Computed values

Calculations on HfMoCN (P3m1, trigonal) with DFT-PBEsol yield a ΔEf of -0.54 eV per atom.
With DFT-PBEsol, we obtain for CoNiAlSi2 (P2/c, monoclinic) a ΔEf of -0.59 eV per atom.
Calculations on Rh6IrPt (P4/mmm, tetragonal) with DFT (LDA) (remark: doubtful: it includes the strain energy of another functional's geometry) yield a ΔEf of 0.00 eV per atom.
With DFT-HSE06, we obtain for In2Al6As7Sb (P3m1, trigonal) (remark: doubtful: it includes the strain energy of another functional's geometry) a ΔEf of -0.49 eV per atom.
With DFT-r2SCAN, we obtain for TiCoB2 (P21/c, monoclinic) a ΔEf of -0.51 eV per atom.
With DFT-PBEsol, we obtain for La2Pd3ZnSb4 (P-4m2) a ΔEf of -0.80 eV per atom.
With DFT-r2SCAN, we obtain for Mg3WN4 (I-42m) a ΔEf of -1.04 eV per atom.
Calculations on Ti7FeN2 (Fm-3m) with DFT-r2SCAN (remark: not the ground state) yield a ΔEf of -0.82 eV per atom.
With DFT-PBEsol, we obtain for WCr2PtP (P4/mmm, tetragonal) a ΔEf of 0.59 eV per atom.
With DFT-r2SCAN, we obtain for Au2In2Sn (P3m1) a ΔEf of -0.06 eV per atom.
Calculations on LaScO3 (P3m1, trigonal) with MACE-MPA-0 (machine-learned potential) yield a ΔEf of -3.49 eV per atom.
With DFT-r2SCAN, we obtain for SnSe (P-6m2, hexagonal) a ΔEf of -0.26 eV per atom. When SnSe (Pnma) is measured, the formation enthalpy is -88.7 kJ/mol.